Crystal; Space group; experimental value; Theory; Result
Li₂SrAs₂; I4/mmm; -; r²SCAN+rVV10; "density 4.13 g/cm³; energy above competing phases -13 meV/atom; cohesive energy 3.26 eV/atom"
LuAgSe2; P-3m1; LuAgSe2 (orthorhombic, AgErSe2 type, P212121): density = 7.64 g/cm³ (X-ray density); r²SCAN+rVV10; "density 8.02 g/cm³; energy above competing phases 4 meV/atom; cohesive energy 4.64 eV/atom"
BaMn₂As₂ (barium manganese arsenide); I4/mmm; -; r²SCAN+rVV10; "density 5.75 g/cm³; energy above competing phases -183 meV/atom; cohesive energy 4.05 eV/atom"
BaIBr; P-62m; BaIBr (Pnma): density = 5.2 g/cm³ (single crystal, Eu-doped); r²SCAN+rVV10; "density 5.17 g/cm³; energy above competing phases 10 meV/atom; cohesive energy 4.06 eV/atom"
Bi₂Ge₂PoTe₄; P3m1; -; vdW-DF-cx; density 7.70 g/cm³
Na₄CrO₂F₃; C2/m; -; r²SCAN+rVV10; "density 3.50 g/cm³; cohesive energy 4.32 eV/atom"
Au₄P₂S₆; C2/m; -; optB86b-vdW; "density 5.85 g/cm³; energy above competing phases 31 meV/atom"
Sc₃NiAl₃Si₂; P-62m; -; GGA-PBE; "density 3.67 g/cm³; energy above competing phases -39 meV/atom; cohesive energy 4.80 eV/atom; states at Fermi level 0.45 per eV per atom"
MnFeO₃(OH); P2₁; -; r²SCAN+U; "density 4.80 g/cm³; energy above competing phases 57 meV/atom"
KMn₂P₂; P-3m1; -; r2SCAN meta-GGA; "density 3.23 g/cm³; energy above competing phases 60 meV/atom; cohesive energy 3.43 eV/atom; states at Fermi level 0.27 per eV per atom"
K2LiVO4; I-4; -; r2SCAN meta-GGA; "density 2.77 g/cm³; energy above competing phases 28 meV/atom; cohesive energy 4.84 eV/atom"
FeGaS₃; Cm; -; r²SCAN+rVV10; "density 3.47 g/cm³; energy above competing phases 72 meV/atom; cohesive energy 4.05 eV/atom"
NaMn2F6; P-31c; -; GGA-PBE; "density 3.58 g/cm³; energy above competing phases 29 meV/atom; cohesive energy 4.25 eV/atom; states at Fermi level 0.20 per eV per atom"
Pt₃In₇; Im-3m; -; GGA-PBE; "density 10.40 g/cm³; energy above competing phases 2 meV/atom; cohesive energy 3.70 eV/atom; states at Fermi level 0.22 per eV per atom"
NaSc₂InS₄; R-3m; -; r²SCAN+rVV10; "density 3.51 g/cm³; cohesive energy 4.84 eV/atom"
KBaSb; P63/mmc; -; r2SCAN meta-GGA; "density 4.19 g/cm³; cohesive energy 2.70 eV/atom"
(C3NSCl3)2(Cl2); P-1; -; PBE+D3; density 1.91 g/cm³
Zr₃Rh₂PtSn₃; P-62m; -; r2SCAN meta-GGA; "density 9.79 g/cm³; energy above competing phases 140 meV/atom; cohesive energy 5.63 eV/atom; states at Fermi level 0.73 per eV per atom"
hexagonal Ti₃Sn; -; density = 6 g/cm³; r2SCAN meta-GGA; "density 6.11 g/cm³; energy above competing phases 27 meV/atom; cohesive energy 4.64 eV/atom; states at Fermi level 1.07 per eV per atom"
Eu₄O₃Br₂; P-3m1; -; GGA-PBE; "density 6.74 g/cm³; energy above competing phases 126 meV/atom; cohesive energy 4.63 eV/atom; states at Fermi level 0.53 per eV per atom"
half-Heusler ZrNiPb; -; -; r2SCAN meta-GGA; "density 9.97 g/cm³; energy above competing phases -121 meV/atom; cohesive energy 4.89 eV/atom"
Ca₂CrF₆; Imma; -; GGA-PBE; "density 3.17 g/cm³; energy above competing phases 75 meV/atom; cohesive energy 4.99 eV/atom"
TlCu4Br5; P-4m2; -; r²SCAN+rVV10; "density 5.98 g/cm³; cohesive energy 3.07 eV/atom"
SrFe₂O₃Cl₂; Immm; -; r²SCAN+U; "density 3.88 g/cm³; energy above competing phases 423 meV/atom"
LiFeAs2O7; C2; -; r²SCAN+U; "density 4.19 g/cm³; energy above competing phases -17 meV/atom"
BaRh4Ge4; I4/m; -; r2SCAN meta-GGA; "density 8.21 g/cm³; energy above competing phases 105 meV/atom; cohesive energy 4.97 eV/atom; states at Fermi level 0.35 per eV per atom"
KMn₄AsTe₃; I4mm; -; r²SCAN+rVV10; "density 4.93 g/cm³; energy above competing phases 52 meV/atom; cohesive energy 3.45 eV/atom"
Cs₂La₂CoS₅; P3m1; -; r²SCAN+rVV10; "density 4.33 g/cm³; energy above competing phases 83 meV/atom; cohesive energy 4.81 eV/atom"
LaRh₆Ge₄; P-6m2; -; r2SCAN meta-GGA; "density 10.03 g/cm³; energy above competing phases -41 meV/atom; cohesive energy 5.51 eV/atom; states at Fermi level 0.35 per eV per atom"
KRh₃B₂; P6/mmm; -; r2SCAN meta-GGA; "density 7.66 g/cm³; cohesive energy 5.21 eV/atom; states at Fermi level 0.233 per eV per atom"
Tl₂PbTe₂; P-3m1; -; r²SCAN+rVV10; "density 8.12 g/cm³; cohesive energy 2.93 eV/atom"
LaWO3; R-3c; -; r2SCAN meta-GGA; "density 9.46 g/cm³; energy above competing phases 367 meV/atom; cohesive energy 6.66 eV/atom"